Formula  Space group  Case  Theory  Remark  Result
TiVO4  #65  (010) face, film 6.5 angstroms in thickness  GGA-PBE  -  highest spin magnetic moment among all atomic sites 1.111 μB
PtPd  #141  (110) face, film 8.4 angstroms in thickness  GGA-PBE  -  DOS near E_F (about ±0.2 eV) 2.139 states/eV per atom
rock-salt hafnium(III) nitride  #225  -  r2SCAN meta-GGA  -  DOS near E_F (about ±0.4 eV) 0.286 states/eV per atom
Sn3SSe5  #8  free-standing 2D crystal, number of layers: 4  PBEsol+D3  doubtful  conduction-band effective mass 0.35 m₀